DFT results

With r²SCAN on HSE06 geometries, we obtain for a Ta substitutional on Hf in ordered Hf0.5Zr0.5O2 (Pc, monoclinic) (polar orthorhombic phase, Hf and Zr in alternate (001) planes, charge -2, spin 1/2, about C1 symmetry, nucleus: O with 2 Zr at 2.03 to 2.12 Å and 1 Ta at 2.06 Å, 2.06 Å from the atom with the most spin) (remark: this charge is never the stable one; in a test radical the isotropic part was over 25% off the all-electron value) a Fermi contact hyperfine coupling a_iso of ¹⁷O of -5.52 MHz and an electron–nuclear dipolar coupling constant T for ¹⁷O (A∥ = A_iso + 2T) of -5.23 MHz.